DFT results

## Cu2 Ga4 In1 (space group C2/m)
PBEsol results
N(E) within ~0.2 eV of EF: 0.362 states/eV per atom

## In1 La2 Si2 (space group C2/m), on the lattice of La2CdSi2
PBEsol results
N(E) within ~0.2 eV of EF: 0.480 states/eV per atom